crystal & symmetry & case & lab value & theory & result \\
\hline
antifluorite Na$_2$Se & - & 0.5 GPa & - & PBEsol & G$_{Hill}$ 15.48 GPa; Young's modulus (Voigt–Reuss–Hill average) 39.17 GPa; stiffness matrix element C11 48.63 GPa; stiffness matrix element C12 17.38 GPa; stiffness matrix element C44 15.39 GPa \\
B1 RbCl & - & - & shear modulus 7.5 GPa (cubic, 293 K, polycrystal average from single-crystal data), Young's modulus 19 GPa (polycrystal, 298 K), C11 36.5 GPa (rock-salt), C12 6.15 GPa (NaCl structure, single crystal, 298 K, adiabatic, ultrasonic), C44 4.753 GPa (NaCl type, single crystal, 298 K, adiabatic), Poisson's ratio 0.29 (cubic, 293 K, polycrystal average from single-crystal data) & PBEsol & G$_{Hill}$ 8.41 GPa; Young's modulus (Voigt–Reuss–Hill average) 21.60 GPa; stiffness matrix element C11 39.32 GPa; stiffness matrix element C12 5.39 GPa; stiffness matrix element C44 5.04 GPa; ν (Hill average) 0.284 \\
AgPb3 & Pm-3m & - & - & PET-OMAD-S (machine-learned potential) & G$_{Hill}$ 7.81 GPa; Young's modulus (Voigt–Reuss–Hill average) 22.21 GPa; maximum phonon frequency at Γ (simulation cell) 76.67 1/cm; ν (Hill average) 0.421; aggregate compressional wave velocity V$_P$ 2.253 km s⁻¹; transverse acoustic velocity v$_T$ in polycrystalline form 0.831 km s⁻¹ \\
zinc-blende CdTe & F-43m & -1% biaxial strain in the (001) plane & unstrained CdTe (F-43m): shear modulus 14.2 GPa, Poisson's ratio 0.4; unstrained CdTe (zincblende, F-43m): Young's modulus 37 GPa & PBEsol & G$_{Hill}$ 13.92 GPa; Young's modulus (Voigt–Reuss–Hill average) 37.67 GPa; E(ε) − E(0) 0.972 meV atom⁻¹; mean in-plane normal stress in the tension-positive convention -0.417 GPa; ν (Hill average) 0.353 \\
Ag1 Sc1 Sn1 & F$\bar{4}$3m & - & - & PET-OMAD-S (machine-learned potential) & G$_{Hill}$ 34.39 GPa; Young's modulus (Voigt–Reuss–Hill average) 90.20 GPa; stiffness matrix element C11 109.3 GPa; stiffness matrix element C12 64.97 GPa; stiffness matrix element C44 46.13 GPa; ν (Hill average) 0.311 \\
ordered Sc$_{0.5}$Al$_{0.5}$N & R3m & - & - & PBEsol & G$_{Hill}$ 56.15 GPa; Young's modulus (Voigt–Reuss–Hill average) 151.4 GPa; stiffness matrix element C11 276.2 GPa; stiffness matrix element C12 109.7 GPa; stiffness matrix element C13 98.33 GPa \\
scheelite-type BaMoO4 & I41/a & at 12 GPa & - & PBEsol & G$_{Hill}$ 21.96 GPa; Young's modulus (Voigt–Reuss–Hill average) 61.81 GPa; stiffness matrix element C11 152.2 GPa; stiffness matrix element C12 132.0 GPa; stiffness matrix element C13 87.23 GPa \\
Bi3 Sr1 & Pm$\bar{3}$m & - & - & PET-OMAD-S (machine-learned potential) & G$_{Hill}$ 18.44 GPa; Young's modulus (Voigt–Reuss–Hill average) 48.93 GPa; stiffness matrix element C11 63.77 GPa; stiffness matrix element C12 38.74 GPa; stiffness matrix element C44 23.91 GPa; ν (Hill average) 0.327 \\